Simulation summary

1. polar orthorhombic (Pca21) Hf0.5Zr0.5O2 with Mg on 3.12% of the cation sites and compensating vacancies on 1.56% of the O sites, (111) film at -3% biaxial strain, one quasi-random Zr16Hf15MgO63 cell: r2SCAN+rVV10 density 8.271 g/cm3, effective infrared-active mode frequency 317 1/cm
2. ligand redistribution SiF<sub>4</sub>(g) + Al(CH<sub>3</sub>)<sub>3</sub>(g) → SiF<sub>3</sub>CH<sub>3</sub>(g) + Al(CH<sub>3</sub>)<sub>2</sub>F(g): ωB97M-V//ωB97X-D3(BJ) (remark: not checked against measurements) Δ<sub>r</sub>H(298 K) -73.2 kJ/mol, Gibbs free energy change for the reaction at 100 °C and 1 bar -80.4 kJ/mol, Gibbs free energy change for the reaction at 200 °C and 1 bar -82.6 kJ/mol, Gibbs free energy change for the reaction at 300 °C and 1 bar -84.9 kJ/mol, Gibbs free energy change for the reaction at 400 °C and 1 bar -87.2 kJ/mol
3. amorphous In2O3, O atom (neighbours In at 2.10 Å (which has 5 O), In at 2.11 Å (6 O), In at 2.13 Å (5 O); 2.68 Å from the defect) at interstitial H (charge -1; as H on metal; nearest metals In at 1.8 Å, In at 2.0 Å, In at 2.5 Å, In at 3.3 Å and In at 3.7 Å): HSE06 on r2SCAN geometries (remark: such values missed their lab check; a learned potential made the glass; usually not the lowest form at this charge) nuclear quadrupole coupling constant C_Q of ¹⁷O 4.84 MHz, electric field gradient asymmetry parameter 0.41
4. AlH(acac) on Ir(111), acac: acetylacetonate: r2SCAN+rVV10//rev-vdW-DF2 (remark: the same calculation in rev-vdW-DF2 missed its lab check) formation energy relative to Al(s), CH<sub>4</sub>(g), H<sub>2</sub>O(g) and H<sub>2</sub>(g) 1.07 eV